First-principles data

Sc₃Zn₂Cd (space group P4/mmm), on the lattice of Sc3Zn2In by vdW-DF2 → electronic DOS in a window of about ±0.2 eV centered on the Fermi energy 1.066 states/eV per atom